First-principles data

## tetragonal VCo$_{3}$Si$_{6}$ in P$\bar{4}$c2
r2SCAN results
magnetic moment: 0.00 μ_B/atom

## orthorhombic CoMnO$_{2}$ in Pmc2$_{1}$
r²SCAN+U results
calculated smallest direct gap: 0.63 eV

## CsAg2F7 in C2/c, no spin
r2SCAN results
E$_{f}$: -1.63 eV/atom

## orthorhombic CrF$_{3}$ in Cmcm
a test of r²SCAN+U's magnetic order (no splitting calculated) results
average altermagnetic splitting ⟨ΔE⟩ from HSE06: 0.000 eV

## orthorhombic BaBeNH in Pmc2$_{1}$
PBE results
volume per atom: 16.1 Å^3/atom

## orthorhombic PdICl in P2$_{1}$2$_{1}$2
HSE06 results
calculated E$_{g}$: 1.41 eV

## CaZrO3 in R-3
r2SCAN results
rigidity modulus: 63 GPa
tensile modulus: 163 GPa
experiment: CaZrO3 (Pnma): Young's modulus = 180 GPa (ceramic)

## orthorhombic PbHgF$_{3}$ in Cmce
r2SCAN results
ρ: 9.11 g/cc
formation energy with respect to competing phases: 40 meV per atom
cohesive energy E$_{c}$: 3.22 eV/atom

## orthorhombic Na$_{3}$Cu$_{2}$SiP$_{3}$ in Pmmn
r²SCAN+rVV10 results
E$_{f}$: -0.37 eV/atom

## monoclinic LiCuO$_{2}$ in C2/m
r2SCAN results
optical dielectric constant calculated with r2SCAN: 6.51

## RbNaCaCl4 in P4122
r²SCAN+rVV10 results
E$_{f}$: -2.43 eV/atom

## cubic Li$_{2}$AuGe in F$\bar{4}$3m
r2SCAN results
ρ: 7.99 g/cc
formation energy with respect to competing phases: -42 meV per atom
cohesive energy E$_{c}$: 3.11 eV/atom
N(E$_{F}$): 0.25 per eV per atom

## monoclinic Hg$_{2}$Fe$_{3}$O$_{2}$F$_{7}$ in C2/m
PBE+U results
ρ: 5.99 g/cc

## VO2 in P21/c
r2SCAN results
ρ: 4.18 g/cc
formation energy with respect to competing phases: 31 meV per atom
cohesive energy E$_{c}$: 6.06 eV/atom
experiment: density = 4.65 g/cm³, cohesive energy = 5.9241 eV per atom (monoclinic, 0 K)

## orthorhombic Ba$_{4}$Cu$_{2}$InVO$_{10}$ in Fmm2
HSE06 results
calculated E$_{g}$: 2.26 eV

## CuV3Se5 in P1
r²SCAN+rVV10 results
magnetic moment: 0.67 μ_B/atom